First-principles data

According to LAK on r2SCAN geometries, an O atom (bonded to 4 In; 3.97 Å from the defect) at interstitial H (charge -1; as a hydroxyl; nearest metals Zn at 2.5 Å, In at 2.7 Å, In at 2.9 Å, In at 2.9 Å and In at 3.1 Å) in non-crystalline In-Zn oxide of metal composition In:Zn = 5:1 (remark: such values missed their lab check; a learned potential made the glass; it may ionize in a larger cell; metals trap two of the electrons, and in HSE06 such forms are almost never as stable as charge +1; includes a lasting rearrangement of the glass) has a NQCC C_Q for ¹⁷O of 2.78 MHz.

According to RPBE, a Zr adatom on bare ZrN(100) (remark: the same calculation in r2SCAN+rVV10 missed its lab check on barriers; the program warned about an electronic state) has a lowest hopping diffusion barrier of 0.864 eV.